First-principles data

| formula | system | theory | remark | ¹¹⁵In Fermi contact hyperfine coupling [MHz] | ¹¹⁵In HFCC (smallest-magnitude principal component) [MHz] | ¹¹⁵In HFCC (intermediate-magnitude principal component) [MHz] | largest-magnitude principal value of the ¹¹⁵In hyperfine tensor [MHz] |
|---|---|---|---|---|---|---|---|
| low-density amorphous InGaZnO₄ (5.24 g/cm³) | In atom (neighbours O at 2.02, 2.06, 2.14, 2.18 and 2.31 Å; nearest metal Ga at 3.02 Å; 4.73 Å from the defect) at an O vacancy (charge +1; the missing O was bonded to 2 Ga and 1 Zn; nearest metals Ga at 1.8 Å, Zn at 2.1 Å, Ga at 2.7 Å, Zn at 3.1 Å and Zn at 3.6 Å) | HSE06 on r²SCAN geometries | not checked against measurements; a learned potential made the glass; this method's Ga and In couplings were 30 to 70% too small in two measured radicals; the isotropic part lacks core polarization; this form is never the stable one in HSE06 | 39.8 | 37.8 | 38.4 | 43.3 |